First-principles data

crystal & space group & method & remark & formation energy from the elements [eV per atom] \\
\hline
La2AuCuGe2 & P-6m2 & LAK & - & -0.82 \\
MgTiSiO5 & Cc & optB88-vdW & doubtful: it includes the strain energy of another functional's geometry & -3.14 \\
Ca2Pd4SiGeSb2 & Amm2 & BEEF-vdW & - & -0.67 \\
Li5Pt & P4/mmm & PBEsol & - & -0.20 \\
RbKPb2S3 & Cm & PBEsol & - & -0.77 \\
GaAl6P4As3 & R3m & HSE06 & doubtful: it includes the strain energy of another functional's geometry & -0.65 \\
Au2Br3Cl & Pm & r²SCAN+D3(BJ) & - & -0.30 \\
HgZn3Se2Te2 & P3m1 & PBEsol & - & -0.39 \\
AlIn3Se8 & Cm & PBEsol+D3(BJ) & doubtful: it includes the strain energy of another functional's geometry & -0.42 \\
In4Al3As2Sb5 & R3m & r2SCAN & - & -0.27 \\
Sr8N4Se & F-43m & PBEsol+D3(BJ) & doubtful: it includes the strain energy of another functional's geometry & -0.85 \\
Cd5MgS4Te2 & P3m1 & PBEsol+D3 & - & -0.66 \\